Computed values

rev-vdW-DF2//r²SCAN+rVV10 gives the reaction Ru(tmm)(CO)3 → Ru(tmm)(CO)2* + CO (Ru(tmm)(CO)3 = tricarbonyl(trimethylenemethane)ruthenium) at a full inhibitor layer of butyl(dimethylamino)dimethylsilane (bound by SiMe2(nBu)(NMe2) + H* → SiC6H15* + C2H7N; 0.7 per nm²) on SiOCH model surface of methylated a-SiO2 (2.8 Si-CH3/nm², 1.4 OH/nm²) (1.45 nm² supercell) (remark: not checked against measurements; from a constrained structure, not a true saddle; one patch of a glass that a learned potential made; the slab may have a lower form) a transition-state energy (relative to the separated reactants) of 1.43 eV, an activation barrier (from the adsorbed state) of 1.96 eV and a shift of the transition-state energy by the inhibitor (inhibited less uninhibited surface, each at its best site) of 0.22 eV. r²SCAN+rVV10//rev-vdW-DF2 gives dmbd adsorbed on Ru(0001) (dmbd: 2,3-dimethylbutadiene) (remark: the same calculation in rev-vdW-DF2 missed its lab check on binding energies) a harmonic free energy of adsorption at 10 Pa (200 °C) of -1.63 eV, a harmonic free energy of adsorption at 10 Pa (300 °C) of -1.33 eV and a harmonic free energy of adsorption at 10 Pa (400 °C) of -1.04 eV. PBE0-D3(BJ)//ωB97X-D3(BJ) gives the gas-phase reaction HfCl4 + Si(O)(OSiH3)2 → Hf(OSiCl(OSiH3)2)Cl3 (second reactant: a molecular model of a silanone, which is an Si=O; surface modeled: silica) (remark: not checked against measurements) a reaction enthalpy at 298 K of -295.5 kJ/mol. HSE06 gives Mn substituting for Zn in wurtzite ZnO (total spin moment of 4 μB in the +1 charge state and 5 μB in the 0 charge state) a transition level above valence band (+1/0) of 1.11 eV and a transition level below conduction band (+1/0) of 1.43 eV. RPBE gives a single Cu adatom on Ti(0001) under 3% of biaxial tension (remark: not checked against measurements) a hopping diffusion barrier in the easiest direction of 0.035 eV. PBEsol ΔSCF on r²SCAN+rVV10 geometries predicts that a surface Zn atom (bonded to 4 O; 2.5 Å below the adsorbate-free surface's top heavy atom) beside the adsorbed product of the step O-AlMe2* + H2O → O-AlMe(OH)* + CH4 (earlier: AlMe3 monomer binds at O-H and loses Me as CH4) on amorphous InGaZnO4 with 6.9 OH groups/nm² (surface concentration Γ = 0.86 nm⁻²) (remark: its lab check passed, but had no case like this; one small patch, and a learned potential made the glass; the surface is metastable, as it has a lower form; the product may have lower forms) has a core-level Zn 2p3/2 binding-energy shift (relative to the substrate's own line) of 0.15 eV. PBEsol gives anatase TiO2 co-doped with 1 Y on Ti and 1 Cl on O sites per 8 formula units (relaxed to zero stress, lowest-energy configuration sampled, SG P1, axes as in ideal anatase, a ≤ b) (remark: not checked against measurements; functionals give different space groups) a lattice constant a of 3.847 Å, a lattice constant b of 3.860 Å, a lattice constant c of 9.943 Å, a volume per formula unit of 36.87 Å³ and a largest deviation of a cell angle from 90° of 2.6 degrees. r2SCAN gives a freestanding 1.76-nm-thick (111)-oriented thin film of Rh (space group No. 225) (8 atomic planes, ordered array of 8 F adatoms per nm² on the upper surface) a density of states at the Fermi level (per atom of the conductor) of 1.40 states/(eV atom). ωB97M-V/C-PCM//B3LYP-D4 predicts that Si–N bond cleavage in Si(NH2)2F-NHSiH3 (silicon nitride cluster model) via acid hydrolysis with aqueous H3O⁺ (no further explicit waters, etchant at 1 mol/L, an alternative to the lowest path found, associative path) (remark: this method missed its lab check; with so few waters the separated reactants lie too high, so the etchant seems too reactive; ωB97M-V's Si-N barriers are far below those from measured etch rates) has a Gibbs energy barrier at 25 °C (largest rise from the reactants or any minimum reached first) of 138.0 kJ/mol. HSE06 predicts that Sb_Sn in free-standing puckered monolayer SnS (remark: such values missed their lab check) has a transition level above valence band (+1/-1) of 1.53 eV, a transition level below conduction band (+1/-1) of 0.71 eV and a transition level relative to the vacuum level (+1/-1) of -3.68 eV. HSE06 + one-dimensional multiphonon theory gives the C interstitial in m-HfO2 (spin-polarized, total moment 0 μB at charge state 0 and 1 μB at charge state -1, not the lowest-energy structure but a metastable one at charge state 0) (remark: one charge is never the lowest (negative U); the host also self-traps holes; from an extrapolated curve; other routes probably dominate; depends on where the coupling is taken; such values missed their lab check badly, and real capture can be far faster) a direct multiphonon capture cross-section at 300 K (hole capture at charge -1) of 2.2e-22 cm², a direct multiphonon capture cross-section at 150 K (hole capture at charge -1) of 1.6e-23 cm², a direct multiphonon capture cross-section at 450 K (hole capture at charge -1) of 4e-21 cm², a direct multiphonon capture coefficient at 300 K (hole capture at charge -1) of 1.5e-15 cm³/s and an activation energy of the capture cross-section near 300 K (hole capture at charge -1) of 0.16 eV. transition-state theory on r²SCAN+rVV10 predicts that the reaction N-H* + Si2Cl6 → N-Si(SiCl3)Cl2* + HCl on non-crystalline Si3N4 with 4.3 surface NH2 and 4.3 surface NH per square nanometer (1.16 nm² slab cell, gas phase at 10 Pa) (remark: not checked against measurements; its edge-sharing tetrahedra may be unusually reactive; one patch of a glass that a learned potential made; the adsorbed by-product has given its proton to another atom; the slab has a lower form) has a Arrhenius activation energy of desorption of the gaseous product (250 °C) of 0.73 eV, a log10 of the prefactor of desorption of the gaseous product in s⁻¹ (250 °C) of 16.5 and a log10 of the rate constant of desorption of the gaseous product in s⁻¹ (250 °C) of 9.5. PBEsol predicts that the P interstitial in cubic BAs (in the lowest-lying minimum on its diffusion path) (remark: not checked against measurements) has a lowest principal value of the elastic dipole (positive if it expands the crystal) (charge -1, Fermi level at the valence band top) of 10.2 eV, a middle principal value of the elastic dipole (positive if it expands the crystal) (charge -1, Fermi level at the valence band top) of 12.6 eV and a highest principal value of the elastic dipole (positive if it expands the crystal) (charge -1, Fermi level at the valence band top) of 32.6 eV. scalar-relativistic Hartree-Fock gives an isolated neutral Ne–Sn atom pair (lowest electronic state found, relative to the separated-atom limit) (remark: not checked against measurements) an interaction energy (1.1 Å apart) of 56.69 eV, an interaction energy (1.2 Å apart) of 35.52 eV, an interaction energy (1.3 Å apart) of 22.48 eV, an interaction energy (1.4 Å apart) of 14.43 eV, an interaction energy (1.5 Å apart) of 9.424 eV and an interaction energy (1.6 Å apart) of 6.271 eV. vdW-DF2 gives Mo(C6H6)2 on the clean Ta-terminated (0001) surface of θ-TaN (associative (non-dissociative) adsorption at 1.12 nm⁻²) (remark: the same calculation in r2SCAN+rVV10 missed its lab check; partly dissociated, with a bond stretched by over 18%; the surface is metastable, as it has a lower form) an adsorption energy (negative if bound) of -1.90 eV. optB88-vdW//rev-vdW-DF2 predicts that SiN(CH3)2/TaSi2(10-12) (Si-terminated) (remark: the same calculation in rev-vdW-DF2 missed its lab check) has a formation energy (against CH4(g), NH3(g), SiH4(g) and H2(g)) of 0.58 eV. r²SCAN ΔSCF on r²SCAN+rVV10 geometries predicts that a C atom (bonded to O and Mo, and to 3 Mo of the surface; C-O 1.36 Å, C-Mo 2.51 Å, C-surface Mo 2.02 to 2.28 Å; one of 2 alike) of intact adsorbed Mo(CO)6 on adsorbate-free Mo (110) facet (surface concentration Γ = 0.89 nm⁻²) (remark: its lab check passed, but had no case like this; partly dissociated, with a bond stretched by over 18%) has a core-level C 1s binding energy (from the Fermi level, calibrated to one measured line) of 284.23 eV. B3LYP-D4/C-PCM gives the first transition state for cleavage of the Si-N bond in the silicon nitride cluster model Si(NHSiH3)2(OH)-NHSiH3 by aqueous NH2O⁻ (3 further explicit waters, etchant at 1 mol/L, associative path; at this point: Si-O forms) a Si-N distance (bond to the leaving group) of 1.726 Å, a magnitude of the imaginary frequency of 109 cm-1, a Si-O distance (forming bond) of 2.457 Å and an angle between the forming bond and the bond to the leaving group of 80 degrees. ωB97M-V//r²SCAN+rVV10 gives the reaction Si-H* + Ru(PhEt)(Et-chd) → Si-Ru(Et-chd)(PhEt·H)* (Ru(PhEt)(Et-chd) = (1-ethyl-1,4-cyclohexadiene)(ethylbenzene)ruthenium) on Si(100)-(2×1):H with one H per dimer atom (1.18 nm² supercell) (remark: not checked against measurements; the path runs on past a lower product) a reaction energy (from the separated reactants to the adsorbed products) of 0.01 eV. ωB97M-V without VV10//ωB97X-D3(BJ) gives gaseous WOCl4(OMe2) (name: tetrachloro(dimethyl ether)oxotungsten) a dipole moment of 4.52 D. rev-vdW-DF2 predicts that the band of the bend of OH bonded to two Al and Hf (the lower in wavenumber of 2 such; 2 modes per cell) at the reacting site after the step O-HfCl3* + H2O → O-HfCl2(OH)* + HCl (earlier: HfCl4 binds at O-H and loses Cl as HCl) on hydroxylated α-Al2O3(0001), with 15.3 bridging OH per nm² (1.4 nm² cell) (remark: not checked against measurements; the product may have lower forms; less sure, as it couples to atoms that were held) has an infrared intensity (per cell, field normal to the surface) of 3.8 km/mol. rev-vdW-DF2//r²SCAN+rVV10 predicts that MoO2Cl2 adsorbed on a full inhibitor layer of trimethoxy(propyl)silane (bound by Si(nPr)(OMe)3 → SiC5H13O2* + CH3O*; 1.3 per nm²), less one molecule per cell, on clean C54-TiSi2(001) surface (1.57 nm² supercell) (remark: not checked against measurements; the slab has a lower form) has a molecular adsorption energy (negative if bound) of -4.62 eV. r²SCAN with a full core hole predicts that an O atom (neighbours Ga at 1.86 Å (which has 5 O), Zn at 1.88 Å (4 O), In at 2.20 Å (5 O); 3.08 Å from the defect) at an O vacancy (charge 0; the missing O was bonded to 3 In; nearest metals In at 1.8 Å, In at 2.0 Å, In at 2.6 Å, Ga at 3.4 Å and Ga at 4.0 Å) in amorphous In-Ga-Zn-O (In:Ga:Zn = 1:2:1) (broadened by 1 eV, energy scale aligned to the experimental peak of ZnO) (remark: such values missed their lab check; a learned potential made the glass; includes a lasting rearrangement of the glass) has a peak energy of the O K-edge absorption (5th of 5 peaks) of 543.0 eV. r²SCAN+rVV10 predicts that wurtzite AlN with Ca on 8.33% of the cation sites and Zr on 8.33% of the cation sites ((0001) film at -3% biaxial strain, one quasi-random Al40Ca4Zr4N48 cell) (remark: not checked against measurements) has a lattice constant a of 3.110 Å and a lattice constant c of 5.164 Å.